First-principles data

DFT (LDA) predicts that the Au$_2$Ni (001) surface (space group C2/m) (6.7 Å slab) has an electron work function of 5.10 eV.
DFT-r2SCAN gives the (001) surface of CoCrP2 (space group P21/m) (5.8 Å film) an electron work function of 5.35 eV.
DFT-r2SCAN gives the (0001) surface of RhCo3 (space group P63/mmc) (8.1 Å film) an electron work function of 4.92 eV.
DFT-PBEsol predicts that the Al$_3$Hf$_3$PdRh$_2$ (10-10) surface (space group P-62m) (12.3 Å slab) has an electron work function of 4.14 eV.
DFT-r2SCAN predicts that the Ge$_2$NiSr (11-20) surface (space group R-3m) (8.0 Å slab) has an electron work function of 3.48 eV.
r²SCAN+rVV10 gives the Ta$_5$W$_2$ (0001) surface (space group R-3m) (13.0 Å slab) an electron work function of 3.84 eV.
r²SCAN+rVV10 gives the AsAuTe (100) surface (space group C2/m) (11.5 Å slab) an electron work function of 4.50 eV.
DFT-r2SCAN predicts that the (11-20) surface of NbAu2 (space group P6/mmm) (6.9 Å film) has an electron work function of 5.06 eV.
DFT-PBEsol gives a (111)-oriented surface of cesium hexabromotungstate(IV) (space group Fm-3m) (6.1 Å slab) an electron work function of 4.03 eV.
DFT-HSE06 gives the InMgNiRh (110) surface (space group F-43m) (8.8 Å slab) an electron work function of 4.29 eV.
DFT-r2SCAN predicts that the CuFe$_2$Hf$_3$ (110) surface (space group P4/mmm) (10.9 Å slab) has an electron work function of 4.20 eV.
rev-vdW-DF2 gives the (010) surface of Ir2Al8Ge (space group C2/m) (7.1 Å film) an electron work function of 4.43 eV.
DFT-PBEsol gives the CoNiTiZn (100) surface (space group I-4m2) (7.7 Å slab) an electron work function of 4.43 eV.
DFT-PBEsol predicts that the B$_2$CCo$_2$Tm (100) surface (space group I4/mmm) (3.5 Å slab) has an electron work function of 4.13 eV.
optPBE-vdW predicts that the C$_2$Mn$_2$Sr (100) surface (space group I4/mmm) (7.1 Å slab) (remark: doubtful) has an electron work function of 4.07 eV.
DFT-PBEsol predicts that a (101) film of Co2PtNi2Al5 (about 8 Å thick (on the ordered crystal's own axes)) has an electron work function of 4.24 eV.
HSE12s gives the Ag$_3$InZn$_3$ (0001) surface (space group P6$_3$/m) (4.6 Å slab) an electron work function of 4.21 eV.
r²SCAN+SOC gives the Pt$_5$Sn (100) surface (space group Cmmm) (10.0 Å slab) an electron work function of 5.22 eV.
r²SCAN+SOC gives the AlCaPt (010) surface (space group Pbcm) (15.1 Å slab) an electron work function of 3.35 eV.
HISS gives the CHfN$_3$Zr$_3$ (110) surface (space group P4mm) (11.4 Å slab) an electron work function of 2.20 eV.
vdW-DF-cx gives the (110) surface of RuIr4Co3 (space group P4/mmm) (3.7 Å film) (remark: doubtful) an electron work function of 4.85 eV.
DFT-r2SCAN gives the (010) surface of Cu2GeTe3 (space group Imm2) (6.3 Å film) an electron work function of 4.84 eV.
DFT-r2SCAN gives the Fe$_6$Ge$_6$Mg (10-11) surface (space group P6/mmm) (3.8 Å slab) (remark: doubtful) an electron work function of 4.65 eV.
DFT-HSE06 predicts that a (101) film of Ca2LaAu2 (about 8 Å thick (on the ordered crystal's own axes), with Mg for the outermost Ca) has an electron work function of 3.08 eV.
DFT-PBEsol gives a (001) thin film of BRh$_2$ (thickness ~8 Å, Au replacing the outermost Rh atoms) an electron work function of 5.15 eV.
BEEF-vdW gives the AsPtSb (001) surface (space group P2$_1$/c) (9.4 Å slab) an electron work function of 5.00 eV.
optPBE-vdW gives the HfMoNiTi (110) surface (space group P4mm) (11.2 Å slab) an electron work function of 4.35 eV.
DFT-r2SCAN predicts that a (001) film of Mg2Sc2Zr (about 11 Å thick (on the ordered crystal's own axes), with Hg for the outermost Mg) has an electron work function of 3.94 eV.
DFT-r2SCAN gives the Co$_3$Mn$_2$Si (010) surface (space group Cmmm) (17.9 Å slab) an electron work function of 4.72 eV.
DFT-PBEsol predicts that the PoTi (11-20) surface (space group P6$_3$/mmc) (7.4 Å slab) has an electron work function of 3.90 eV.
DFT-r2SCAN predicts that the CaSr$_2$ (110) surface (space group I4/mmm) (11.6 Å slab) has an electron work function of 2.57 eV.
DFT-HSE06 gives the AlCo$_6$Fe$_5$ (001) surface (space group Immm) (17.9 Å slab) an electron work function of 4.88 eV.